Calculated properties

compound & system & functional & remark & Rice-Wang change in the work of separation per solute atom (negative if embrittling) (solute left where the cleavage finds it) [eV] & change in the work of separation per area (solute left where the cleavage finds it) [J/m²] \\
\hline
boron at a Σ = 7 (111) twist boundary in an fcc copper bicrystal & one solute atom per 1.16 nm² & r2SCAN meta-GGA & only its sign was checked against measurements & 0.86 & 0.12 \\